formula & space group & theory & remark & relative total energy (R3m phase taken as zero) [meV atom⁻¹] \\
\hline
rock-salt SiC & Fm-3m & GGA-PBE & doubtful: it includes the strain energy of another functional's geometry & 780.7 \\